With r²SCAN, we obtain for substitutional Si on Co sites at the CoSi(001)/TiN(111) interface (B20 CoSi, N-terminated TiN) (1.15 nm² per antisite atom, 6:15 surface unit cells, rotation angle 0°, misfit strains of 1.5% and -2.4% taken up by TiN) (remark: not checked against measurements; an idealized interface, with no sites tried inside the TiN; r2SCAN probably overstates its magnetism; may not be fully relaxed; the host has moments that may be an artifact; the interface was relaxed in a higher electronic state) a minimum segregation energy over all sites, relative to a substitutional site in bulk CoSi (negative if bound) of -2.70 eV.